DFT results

1. GaInMg2 (F222): MACE-MPA-0 (machine-learned potential) (remark: doubtful: the cell and its end members may not have kept one structure) energy of mixing from In3Ga and Mg3Ga in the I4/mmm structure -39.01 meV/atom